{"formula": "monoclinic Ga₂O₃", "case": "Be_Ga-Ge_Ga complex, charge +1, spin 1/2, on the Ga site with 4 O at a mean 1.84 Å and the Ga site with 4 O at a mean 1.84 Å, about C1 symmetry, nucleus: Ga with 6 O at 1.91 to 2.09 Å, 2.09 Å from the atom with the most spin", "xc": "r2SCAN on HSE06 geometries", "quadrupole coupling eQVzz/h of ⁶⁹Ga [MHz]": -18.0, "net spin on the atom (in its Voronoi cell) [electrons]": -0.007}
{"formula": "wurtzite GaN", "sg": "P63mc", "case": "Mn on Ga's site next to interstitial Be, charge +1, spin 5/2, about Cs symmetry, nucleus: Ga with 4 N at 1.91 to 1.97 Å, 3.21 Å from the atom with the most spin", "xc": "r2SCAN on HSE06 geometries", "quadrupole coupling eQVzz/h of ⁶⁹Ga [MHz]": 7.45, "net spin on the atom (in its Voronoi cell) [electrons]": 0.011}
{"formula": "InGaZnO₄", "sg": "P2/m", "case": "N_O-N_O complex, Ga and Zn ordered in rows, charge +1, spin 1/2, on the O site with 2 Ga and 2 Zn at a mean 1.99 Å and the O site with 2 Ga and 2 Zn at a mean 1.99 Å, about C2h symmetry, nucleus: Ga with 5 O at 1.88 to 2.16 Å, 3.55 Å from the atom with the most spin, mean of 4 alike", "xc": "PBEsol on HSE06 geometries", "remark": "the sign means little, as η is near 1", "quadrupole coupling eQVzz/h of ⁶⁹Ga [MHz]": -7.85}